Calculated properties

| Formula | System | Method | Remark | Bulk in-plane stress parallel to the 7.27 Å cell axis at the film's strain (negative if compressive) [GPa] | in-plane stress σ orthogonal to the 7.27 Å cell vector (bulk reference at the same strain, + tensile, − compressive) [GPa] | Magnitude of the in-plane shearing stress parallel to the cell's 7.27 Å side in a bulk crystal under identical strain [GPa] |
|---|---|---|---|---|---|---|
| a free-standing (111) film of 5 cation layers cut from cubic P-43m HfO2 | at +1.5% biaxial strain, bare, held to its symmetry | r²SCAN+rVV10 | not checked against measurements | 4.19 | 4.20 | 0.00 |